According to r2SCAN with semicore states, a Zn atom (bonded to 4 O at 1.89 to 2.45 Å) in amorphous Ga-Zn oxide (Ga:Zn = 1:2) (defect-free, quenched sample 1) (remark: such values missed their lab check; a learned potential made the glass) has a C_Q (e²qQ/h) of ⁶⁷Zn of 38.4 MHz.

According to r2SCAN ΔSCF on r2SCAN+rVV10 geometries, a surface Zr atom (bonded to 6 O, and to O of the adsorbate; 1.2 Å below the adsorbate-free surface's top heavy atom) beside reacted H2O (split into OH (on Zr) and H (on O)) on bare monoclinic ZrO2(-111) (coverage 0.75 per nm²) (remark: its lab check passed, but had no case like this; its calibration, in a metal, may not carry over; other products may be lower; less sure for a transition metal in a compound) has a Zr 3d5/2 core-electron binding energy (CEBE) from the adsorbate-free substrate's vacuum level on a scale anchored to one measured line of 186.57 eV.

According to r2SCAN+rVV10//rev-vdW-DF2, Ir(MeCp)(chd) adsorbed on Ir(111) precovered with 7.4 O per nm² (1.61 nm² cell, chd: 1,3-cyclohexadiene) (remark: the same calculation in rev-vdW-DF2 missed its lab check on clean surfaces; an adsorbed state may be short-lived) has a surface binding energy of the adsorbate, E_b (negative if bound) of -1.42 eV and an adsorption energy difference from the bare surface (positive if weaker) of 0.15 eV.

According to scalar-relativistic r2SCAN, the isolated neutral Be–Kr diatomic system (lowest electronic state found) has an energy of the HOMO with the atoms 2.4 Å apart of -4.65 eV, an energy of the HOMO with the atoms 2.6 Å apart of -4.94 eV, an energy of the HOMO with the atoms 2.8 Å apart of -5.18 eV, an energy of the HOMO with the atoms 3 Å apart of -5.37 eV, an energy of the HOMO with the atoms 3.25 Å apart of -5.52 eV and an energy of the HOMO with the atoms 3.5 Å apart of -5.62 eV.

According to r2SCAN+rVV10, tetragonal (P42/nmc) HfO2 with Sn on 6.25% of the cation sites and uncompensated vacancies on 1.56% of the O sites (stress-free, one quasi-random Hf30Sn2O63 cell) (remark: this method missed its lab check; the tetragonal cell is distorted, and is tetragonal only on average) has an orientationally averaged static dielectric constant, clamped cell of 35.9, a lowest eigenvalue of the clamped static dielectric tensor of 18.9, an intermediate principal value of the clamped static dielectric tensor of 42.0 and a maximum principal value of the clamped static dielectric tensor (constant strain) of 46.8.

At the HSE level, H_i near the Si3N4/GaN interface, both polar faces of GaN (0.0 Å into the amorphous Si3N4 from interface 2, the N face, (000-1), of GaN against Si3N4, bonded to 1 N at charge +1, bonded to 1 N at charge -1) (remark: one site in one model; the defect moves or rebonds away from this site; the H stays a proton, with its electrons on the stack's own atoms; this method missed its lab check; includes rebonding) shows a mass-weighted structural difference between the equilibrium geometries in charge states +1 and -1 of 9.3 amu^½ Å.

According to RPBE//rev-vdW-DF2, NiBr2 [R-3m] (remark: not checked against measurements; open d shells are described poorly without a U) has a formation enthalpy (from solid Ni and Br₂ gas) of -0.38 eV per atom.

According to r²SCAN, N_O in amorphous In-Ga-Zn-O (In:Ga:Zn = 3:1:1) (at an O site originally bonded to Ga at 1.86 Å, Zn at 2.06 Å, In at 2.34 Å, In at 2.48 Å) (remark: a learned potential made the glass; not checked against measurements, and a related check on crystals missed; the RPA puts such levels lower in energy; one site in one model) has a (+1/-1) transition level below the conduction band of 0.14 eV.

At the ωB97M-V/SMD//B3LYP-D4 level, hydrolytic Si–O scission by H3O⁺(aq) in Si(OH)3-OPO(OH)2 (PSG cluster model) (3 further explicit waters, etchant at 1 mol/L, associative path) (remark: this method missed its lab check; probably too high, as the hydronium must stay beside the bond) shows an electronic energy of the post-reaction complex with respect to the separated reactants of -57.2 kJ mol⁻¹.

According to ωB97M-V//PBE0-D3(BJ), the gas-phase reaction Sb(OtBu)3 + H2O → Sb(OH)(OtBu)2 + tBuOH (remark: not checked against measurements) has a reaction enthalpy at 298 K of 2.0 kJ mol⁻¹, a Gibbs free energy of reaction at 298 K and 1 bar of -11 kJ mol⁻¹, a Gibbs free energy of reaction at 500 K and 1 bar of -22 kJ mol⁻¹ and a Gibbs free energy of reaction at 700 K and 1 bar of -33 kJ mol⁻¹.

According to rev-vdW-DF2 on r2SCAN+rVV10 geometries, one Ga atom on free-standing monolayer 1T-PtSe2 with one Se vacancy in the upper face (remark: the same calculation in r2SCAN+rVV10 missed its lab check; may not be converged) has a depth of the deepest binding site below the free-atom energy (positive if bound) of 3.24 eV, an energy at the penetration transition state, referenced to the free atom of -1.71 eV, a lowest-energy-site energy with respect to an adatom on the pristine monolayer of -1.52 eV and an energy at the through-sheet saddle point with respect to an adatom on the defect-free sheet of 0.01 eV.

According to DD-PBE0 on HSE06 geometries, a N self-interstitial in c-BN (charge 0, spin 1/2, about D2 symmetry, nucleus: B with 4 N at 1.54 to 1.58 Å, 2.5 Å from the atom with the most spin, mean of 4 alike) has an isotropic ¹¹B hyperfine coupling constant of 0.57 MHz, a ¹¹B anisotropic hyperfine constant b (A∥ = a + 2b) of 0.92 MHz, a ¹¹B nuclear quadrupole coupling eQV_zz/h of -0.26 MHz and a local spin population from Voronoi analysis of 0.000 electrons.

According to DD-PBE0 on HSE06 geometries, an interstitial Rh atom in Si (charge 0, spin 1/2, about C2v symmetry, nucleus: Si with 4 Si at 2.36 Å, 6.05 Å from the atom with the most spin, mean of 4 alike) (remark: sensitive to the k-mesh; the isotropic part lacks core polarization) has an isotropic hyperfine constant a(²⁹Si) of -2.76 MHz and a b(²⁹Si) (A∥ = a + 2b) of -0.88 MHz.

At the r2SCAN+rVV10 level, the reaction O-H* + SnCl4 → O-SnCl3* + HCl on a-SiO2 (4.1 OH/nm²) (1.45 nm² cell) (remark: not checked against measurements; one patch of a glass that a learned potential made; the slab has a lower form) shows a ΔE_rxn (separated reactants → adsorbed products) of -0.06 eV, a ΔE, separated reactants → separated products of 0.31 eV and a desorption energy of the gaseous by-product of 0.36 eV.

At the r²SCAN level, a free-standing [10-10] nanowire (d = 0.46 nm) of WC [P-6m2] (8 atoms per repeat, as W4C4) (remark: partly reconstructed from the ideal cut) shows a mean bond-length relaxation (d_relaxed − d_ideal)/d_ideal from the ideal cut of -0.6 % and a greatest width of the nanowire between atomic centres of 4.4 Å.

According to rev-vdW-DF2, Si2H6_ad → 2 SiH3_ad on Ni/Si-terminated NiSi(111) (remark: not checked against measurements) has a reaction energy relative to isolated adsorbed species, without coadsorbate interactions of -1.41 eV.

At the HSE06 on r2SCAN geometries level, an In atom (bonded to 6 O at 2.12 to 2.48 Å) in amorphous ternary oxide containing indium and zinc in a mole ratio of 5 to 1 (defect-free, quenched sample 1) (remark: such values missed their lab check, which had only other elements; a learned potential made the glass) shows a ¹¹⁵In quadrupole coupling C_Q (eQV_zz/h) of 238 MHz.

At the r2SCAN ΔSCF on r2SCAN+rVV10 geometries level, a B atom (in B2H5; bonded to 3 H and B, and to O of the surface) of reacted B2H6 (split into B2H5 (on O) and H (on Ga)) on a-InGaZnO4 (6.9 OH/nm²) (coverage 0.86 per nm²) (remark: not checked against measurements; one small patch, and a learned potential made the glass; the surface is metastable, as it has a lower form; other products may be lower) shows a BE(B 1s) − BE(B 1s, B bonded to 4 H and B in B2H6 gas) of -0.17 eV, an initial-state contribution to the B 1s core-level shift relative to B bonded to 4 H and B in gas-phase B2H6 of 1.19 eV and a B 1s BE shift due to final-state effects (ref. B bound to 4 H and B in B2H6 vapour) of -1.36 eV.

At the ωB97X-D3(BJ) level, the gas-phase insertion reaction of SiH2 with TiF4 giving Ti(SiH2F)F3 shows a Ti–F interatomic distance for the bond that reacts in the first reactant of 1.74 Å, a Mayer bond order (MBO) of the reactive Ti–F bond in the first reactant of 0.98 and a Hirshfeld partial charge on the Ti atom of the first reactant of 0.84 e.

At the DFT-LDA level, (In, Li) co-doped rutile TiO2 (1 Ti-site In and 1 interstitial Li in 8 f.u.) (lowest arrangement found, stress-free, space group P1, the ideal rutile cell's axes a ≤ b) (remark: the same calculation in PBEsol on the r2SCAN+rVV10 structure missed its lab check) shows an electronic contribution to the permittivity along a of 6.33, an electronic dielectric constant ε_∞ along b of 6.58 and an optical-frequency dielectric constant for E ∥ c of 7.58.

At the HSE06 (relaxed in HSE06) level, H_i defect in amorphous In-Ga-Zn oxide, cation ratio In:Ga:Zn = 2:1:3 (mean over sites, Fermi level at the conduction band minimum, against ½H2) (remark: a learned potential made the glass; not checked against measurements; some of its traps are shallow in r2SCAN, and may ionise in a larger cell) shows a formation energy in charge state -1 of 0.65 eV.

According to CCSD(T)//PBE0-D3(BJ), the gas-phase reaction Rh(acac)(C2H4)2 → Rh(C2H4)2 + acac (acac: acetylacetonato) (remark: not checked against measurements) has a BDE at 298 K of 381.3 kJ mol⁻¹.

At the r2SCAN on r2SCAN+rVV10 geometries level, a surface N atom (bonded to 2 Si, and to Hf of the adsorbate; 1.5 Å below the adsorbate-free surface's top heavy atom) beside the adsorbed product of the step Hf-N-H* + BCl3 → Hf-N-BCl2* + HCl (earlier: HfCl4 binds at N-H and loses Cl as HCl, then NH3 replaces the grafted group's Cl with NH2, releasing HCl (three times)) on β-Si3N4(0001) with 6.0 NH2 and 6.0 NH per nm² (coverage 0.67 per nm²) (remark: the product may have lower forms) shows an initial-state Bader charge of N (no core hole) of -2.17 e and an atoms-in-molecules (AIM) charge on N with the core vacancy present and its charge counted of -1.64 e.

At the HSE06 on r2SCAN geometries level, the metal with the most spin at an O vacancy (charge +1) in amorphous indium gallium zinc oxide with an atomic ratio of In:Ga:Zn = 3:1:2 (remark: not checked against measurements; a learned potential made the glass; this method's Ga and In couplings were 30 to 70% too small in two measured radicals; the isotropic part lacks core polarization; such forms are almost never the stable ones; most sites may ionize in a larger cell) shows an isotropic ¹¹⁵In hyperfine coupling (mean over 10 sites where that is In) of 3457 MHz, a ¹¹⁵In isotropic hyperfine constant A_iso (lowest of the 10 sites at which that atom is In) of 1761 MHz, a maximum isotropic ¹¹⁵In hyperfine coupling constant among 10 sites where that atom is In of 5913 MHz and a scatter (1σ) of the isotropic ¹¹⁵In hyperfine coupling (over 10 sites where that is In) of 1350 MHz.

At the r2SCAN with semicore states level, an O atom (bonded to 1 In and 2 Ga at 1.83 to 2.16 Å) in amorphous ternary oxide containing indium and gallium in a mole ratio of 2 to 1 (defect-free, quenched sample 2) (remark: such values missed their lab check; a learned potential made the glass) shows an oxygen-17 quadrupolar coupling C_Q of 3.31 MHz.

According to one-shot HSE06 on r2SCAN+rVV10 orbitals and geometries, a free-standing wurtzite (P6_3mc) AlN(10-10) slab with 6 cation layers (2×1 cell, with 2 NH3 taken up on each face per 31 Å² cell) (remark: not checked against measurements; sensitive to the arrangement of H; the k-mesh can miss a band edge) has an ionisation potential averaged over the two faces of 5.97 eV, an E_ea averaged over the two sides of 1.00 eV and a calculated VBM–CBM gap (counting any surface states) of 4.97 eV.

According to PBE0-D3(BJ), the gas-phase reaction [FeBr2]2 → 2 FeBr2 (remark: a ground state's spin is unsure) has a ΔH_diss(298 K) of 142.6 kJ mol⁻¹ and a reaction entropy change at 298 K, 1 bar of 168 J/(mol K).

According to ωB97M-V/SMD//B3LYP-D4, the third intermediate in the aqueous cleavage of the Si-N bond of Si(NHSiH3)2F-NHSiH3 (a cluster model of silicon nitride) by H2F3⁻ (3 further explicit waters, etchant at 1 mol/L, associative path; at this point: adduct) has a Wiberg bond order between the central Si and the leaving N of 0.52, a charge of the central Si in Knizia's intrinsic atomic orbital scheme of 1.83 e and a charge of the departing N atom in the intrinsic atomic orbital basis of -0.96 e.

At the RPBE//PBE0-D3(BJ) level, the gas-phase reaction Pt(CH3)3Cp → Pt(CH3)2Cp + CH3 (remark: not checked against measurements) shows a reaction enthalpy at 298 K of 175.2 kJ mol⁻¹.

According to GGA-PBEsol, a freestanding 2.94-nm-thick (111)-oriented thin film of Pt [Fm-3m] (13 atomic layers) (remark: not checked against measurements) has a per-atom excess energy E_exc vs. bulk (0 K) of 0.117 eV per atom and an excess energy normalized by the nominal surface area at 0 K of 1.84 J m-2.

At the r²SCAN level, Sc-substituted wurtzite AlN (41.7% cation-site substitution) ((0001) film at -3% biaxial strain, one quasi-random Al28Sc20N48 cell) (remark: the same calculation in r2SCAN+rVV10 missed its lab check) shows a kt² of 7.7 %.

According to ωB97X-D3(BJ), the product complex of the gas-phase oxygen transfer Ir(MeCp) + N2O → IrO(MeCp) + N2 (triplet) has a nitrogen–oxygen distance for the bond that the reaction cleaves of 3.59 Å, a Mayer bond index of the N-O bond that the reaction cleaves of 0.02, an Ir-O bond distance (bond that forms during the reaction) of 1.82 Å and an Ir-O MBO (bond formed on reaction) of 1.44.